Calculated properties

According to PBE, rock-salt tantalum(IV) carbide [Fm-3m] has a formation energy per atom of -0.7 eV/atom. In experiments on it, the formation enthalpy is -142.7 kJ/mol (298.15 K).
According to PBE, orthorhombic Co5Ge6PtZr [Cmm2] (remark: doubtful: it includes the strain energy of another functional's geometry) has a formation energy per atom of -0.3 eV/atom.
At the SevenNet-0 (machine-learned potential) level, TaMoCo6 [P4/mmm] shows a formation energy per atom of -0.1 eV/atom.
According to PBEsol, tetragonal AgAlMn2O6 [P4/mmm] (remark: doubtful: it includes the strain energy of another functional's geometry) has a formation energy per atom of -1.3 eV/atom.
According to SevenNet-l3i5 (machine-learned potential), Cs2HgInBr6 [P4/mmm] has a formation energy per atom of -1.2 eV/atom.
At the revTPSS level, HfZr2N3 [Immm] (remark: doubtful: it includes the strain energy of another functional's geometry) shows a formation energy per atom of -1.9 eV/atom.
According to LDA, zinc-blende Sn0.5Ge0.5 has a formation energy per atom of 0.0 eV/atom.
At the PBE+D3(BJ) level, monoclinic ordered Sn0.75Ge0.25O2 [P2/m] shows a formation energy per atom of -1.5 eV/atom.
At the revPBE level, orthorhombic BaO6Ru2Sr [Imm2] shows a formation energy per atom of -1.7 eV/atom.
At the PET-MAD-S 1.6 (machine-learned potential) level, cubic ordered AlAs0.25P0.75 [P-43m] shows a formation energy per atom of -0.7 eV/atom.
According to PBEsol, orthorhombic Ag3Ni3Sn2 [Amm2] has a formation energy per atom of 0.0 eV/atom.
According to PET-MAD-S 1.6 (machine-learned potential), trigonal CSi5Sn6 [P3m1] has a formation energy per atom of 0.5 eV/atom.
According to PBE, orthorhombic Co2Pr2S8Si [Cmc21] has a formation energy per atom of -1.3 eV/atom.
At the PET-OMat-S (machine-learned potential) level, orthorhombic ordered W0.5Mo0.5 [Cmmm] shows a formation energy per atom of 0.0 eV/atom.
At the PBE level, cubic Mg2Sr [Fd-3m] shows a formation energy per atom of -0.1 eV/atom. When Mg2Sr (Laves phase, P63/mmc) is measured, the formation enthalpy is -21.3 kJ/mol.
According to MACE-MPA-0 (machine-learned potential), CsRbPdHgI6 [P42/mmc] has a formation energy per atom of -0.9 eV/atom.
At the r2SCAN level, a 2D sheet of InSc3SeTe5 shows a formation energy per atom of -1.1 eV/atom.
At the LDA level, Heusler CuNi2Sn (remark: doubtful: it includes the strain energy of another functional's geometry) shows a formation energy per atom of -0.1 eV/atom.
According to PBE+D3(BJ), trigonal Ga4S2SeTe [P3m1] has a formation energy per atom of -0.5 eV/atom.
According to PW91, LaPd [Cmcm] (remark: doubtful: it includes the strain energy of another functional's geometry) has a formation energy per atom of -0.8 eV/atom. In experiments on it, the formation enthalpy is -150 kJ/mol (298 K, high temperature calorimetry).
At the SevenNet-l3i5 (machine-learned potential) level, tetragonal Al2O6TiY [I-42m] shows a formation energy per atom of -2.9 eV/atom.
At the LDA level, trigonal ordered CuCl0.5Br0.5 [P3m1] (remark: doubtful: it includes the strain energy of another functional's geometry) shows a formation energy per atom of -0.4 eV/atom.
According to LDA, CdSnSe2 [P4/nmm] has a formation energy per atom of -0.2 eV/atom.
According to PBE, monoclinic Al2N4ScY [P2/m] (remark: doubtful: it includes the strain energy of another functional's geometry) has a formation energy per atom of -1.3 eV/atom.